DFT results

formula & functional & remark & thermochemical threshold E_th(0 K) [eV] \\
\hline
the gas-phase dissociative ionization e⁻ + GaH(NEtMe) → Ga(NEtMe)⁺ + H + 2 e⁻ & ωB97M-V//ωB97X-D3(BJ) & not checked against measurements & 8.55 \\